Simulation summary

Al1 As1 In1 Sb1 (P-4m2) by PET-MAD-S 1.6 (machine-learned potential) → volume 28.7 Å³/atom
S2 Se2 Te1 Zn5 (R3m), (10-10) plane strained biaxially by -1.5% by Stillinger-Weber (force field) → volume 22.6 Å³/atom
Ir1 Sb1 Zr1 (F-43m) by PET-OMAD-S (machine-learned potential) → bulk modulus 172 GPa
C1 Mn3 Pt1 (P-4m2), using the Mn3PtN cell parameters by MS-B86bl → magnetic moment 0.00 μB/atom
S5 Se1 Zr3 (Cm) by r2SCAN+D3(BJ) (remark: without LO-TO splitting) → highest zone-center phonon 333 cm-1
Ba3 O7 Sn2 (Cmmm) by MACE-MPA-0+D3(BJ) (machine-learned potential) → volume 15.8 Å³/atom
As4 Ni1 Pd3 Zn4 (P-43m) by LAK (remark: doubtful: it includes the strain energy of another functional's geometry) → formation energy -0.22 eV/atom
MgBeSn2P2As2 (P1), +1% biaxial strain in the (001) plane by r2SCAN meta-GGA → lowest optical phonon at the zone centre (negative if imaginary) 83.71 cm⁻¹
Al4 Cu1 Pt1 Zr2 (Amm2) by GGA-PBEsol → formation energy -0.66 eV/atom
O5 Pb1 Ti2 (Pmmn), under 6 GPa by evGW0@PBEsol → calculated band gap 4.13 eV
Bi1 Co1 S1 (Pmn21), (010) biaxial strain, ε_∥ = +2.25%, ε_⊥ = 0 by HSE06 hybrid DFT → lowest optical phonon at the zone centre (negative if imaginary) 86.13 cm⁻¹
hcp barium metal, unrelaxed symmetry: Cmcm by HSEsol (remark: doubtful) → mean Fermi velocity 3.443 10⁵ m/s